DFT results

AlN, aluminum-site osmium, charge +3, spin 1, about C3v symmetry, nucleus: Al with 4 N at 1.86 to 2.01 Å, 3.23 Å from the atom with the most spin, mean of 3 alike by DD-PBE0 on HSE06 geometries → quadrupole coupling eQVzz/h of ²⁷Al 11.6 MHz, net spin on the atom (in its Voronoi cell) 0.012 electrons
α-Al₂O₃ [R3̄c, #167], complex of oxygen-site nitrogen and aluminum-site zirconium, charge +1, spin 1/2, about C1 symmetry, nucleus: Al with 5 O at 1.81 to 2.03 Å and 1 N at 1.93 Å, 1.93 Å from the atom with the most spin by HSE (remark: the sign means little, as η is near 1) → quadrupole coupling eQVzz/h of ²⁷Al 4.27 MHz, field-gradient asymmetry η 0.91